| Formula | Space group | Case | Functional | Remark | Result |
|---|---|---|---|---|---|
| fluorinated α-Al$_{2}$O$_{3}$(0001), θ(F) = 10.2 nm⁻² | - | reaction Al(py)* + pyridine(g) → Al(py)2* (py = pyridine) at a top Al atom (originally bonded to 3 F and 3 O), 1.37 nm² supercell with the surface rebuilt | HSE06-D3(BJ)//r2SCAN+rVV10 | not checked against measurements; a state may be metastable; the starting site has a lower form; the surface has many rebuilt forms, and lower ones may exist | ligand-uptake reaction energy -0.86 eV |
| amorphous indium gallium zinc oxide with an atomic ratio of In:Ga:Zn = 1:1:4 | - | Zn atom (bonded to 4 O; 3.42 Å from the defect) at an O vacancy (charge 0; the missing O was bonded to 1 Ga and 2 Zn; nearest metals Zn at 1.5 Å, Ga at 1.6 Å, Zn at 1.8 Å, Zn at 3.4 Å and In at 3.6 Å) | LAK on r2SCAN geometries | such values missed their lab check; a learned potential made the glass | C_Q (e²qQ/h) of ⁶⁷Zn -13.5 MHz |
| CH4 adsorbed on β-Si3N4(0001) with 6.0 NH2 and 6.0 NH per nm² | - | coverage 0.67 per nm², intact | CCSD(T)-corrected RPA+rSE//r2SCAN+rVV10 | not checked against measurements | energy of adsorption, negative when adsorption is favorable -0.11 eV |
| bare Ru(0001) | - | reaction [C7H5O]* + HfCl4 → Cl* + [C7H5O]HfCl3* at a full inhibitor layer of benzaldehyde (bound by benzaldehyde → C7H5O* + ½ H2; 2.5 per nm²), 1.57 nm² cell | r2SCAN+rVV10 | an unconfirmed saddle | Bader net atomic charge of the reacting Ru at the saddle point 0.10 e; Bader net atomic charge of the reacting O at the saddle point -1.24 e; Bader net atomic charge of the reacting Hf at the saddle point 2.47 e; Bader net atomic charge of the reacting Cl at the saddle point -0.65 e |
| V_O plus 2 N replacing 2 neighboring O, near the a-HfO$_{2}$/a-In$_{2}$O$_{3}$ heterointerface | - | 1.3 angstroms inside the In$_{2}$O$_{3}$ (amorphous) from interface 1 | r2SCAN | one site in one model; a nearby site is lower; a lower state of another sort isn't counted; a lower structure may be missing; not checked against measurements | passivation reaction energy (exothermic negative), chemical potentials from N$_{2}$ and O$_{2}$ molecules, Fermi level at midgap of amorphous In$_{2}$O$_{3}$ 8.20 eV |
| amorphous Ga-Zn oxide (Ga:Zn = 5:1) | - | O atom (bonded to 2 Ga and 1 Zn; 2.94 Å from the defect) at an O vacancy holding two H (charge +2; as one H on metal and a hydroxyl; the missing O was bonded to 3 Ga; nearest metals Ga at 1.8 Å, Ga at 1.9 Å, Ga at 2.2 Å, Ga at 3.4 Å and Ga at 3.7 Å) | LAK on r2SCAN geometries | such values missed their lab check; a learned potential made the glass | C_Q (e²qQ/h) of ¹⁷O 5.55 MHz |
| Ir(C$_{2}$H$_{5}$)(CO)$_{3}$* → Ir(CO)$_{3}$* + C$_{2}$H$_{5}$* on Ir(111) | - | - | harmonic transition-state theory on RPBE//rev-vdW-DF2 | a ligand is bound by another atom than usual; the barrier may be far too high, as the path may not begin at the reactant's lowest pose | log10(k$_{f}$/s⁻¹) at 200 °C -1.4; log10(k$_{f}$/s⁻¹) at 300 °C 1.3; log10(k$_{f}$/s⁻¹) at 400 °C 3.2 |
| (111) face of silicon with one hydrogen atom chemisorbed on every outermost atom | - | reaction Si-H* + InMe3 → Si-InMe2* + CH4 (ligand exchange on a hydrogen-ended surface), simulation cell of area 1.15 nm² | transition-state theory on HSE06-D3(BJ)//r2SCAN+rVV10 with a ωB97M-V cluster correction | not checked against measurements | log10 reaction rate (s⁻¹ per free site, from the gas, 1 Torr, 100 °C) -12.7; log10 reaction rate (s⁻¹ per free site, from the gas, 1 Torr, 200 °C) -9.9; log10 reaction rate (s⁻¹ per free site, from the gas, 1 Torr, 300 °C) -8.1; log10 reaction rate (s⁻¹ per free site, from the gas, 1 Torr, 400 °C) -6.8; base-10 logarithm of the forward reaction rate constant (s⁻¹) from the adsorbed complex at 100 °C -7.5; base-10 logarithm of the forward reaction rate constant (s⁻¹) from the adsorbed complex at 200 °C -3.5 |
| Al$_{7}$InN$_{8}$ | Cm, No. 8 | $\mathrm{Cr_{In}}$ defect, atomically ordered alloy | HSE06 | less sure for a partly filled d or f shell; a charge may not be stable; the host's gap may be too narrow; this method missed its lab check | charge-state transition level (+1/+2) referenced to the VBM 0.09 eV; charge-state transition level (+1/+2) under the CBM 4.46 eV |
| α-cristobalite SiO2(101) with 4.9 single silanols per nm² | - | band of the O-H stretch of OH bonded to Hf (the 3rd highest in wavenumber of 3 such; one mode per cell) at the reacting site before the step Hf-O-H* + SiH3(NiPr2) → Hf-O-SiH3* + HNiPr2 (earlier: HfCl4 binds at O-H and loses Cl as HCl, then H2O replaces the grafted group's Cl with OH, releasing HCl (three times)), 1.6 nm² cell | rev-vdW-DF2 | such values missed their lab check in r2SCAN+rVV10 | harmonic frequency 3683 cm-1 |
| O solute at the Σ13(320)[001] symmetric tilt grain boundary of fcc Cu | - | with 1.45 solute atoms per square nanometre | RPBE | the same calculation in r2SCAN missed its lab check | segregation energy at the most stable site, relative to the most stable site in bulk Cu (negative = bound) -0.95 eV |
| isolated Ir adatom on clean m-HfO$_{2}$($\bar{1}$11) | - | unreacted with the surface | HSE06+D3(BJ)//r2SCAN+rVV10 | the same calculation in r2SCAN+rVV10 missed its lab check; rests on an intact structure that is metastable against reacting with the surface | adatom adsorption energy vs. free atom, sign chosen so that positive means bound 2.73 eV |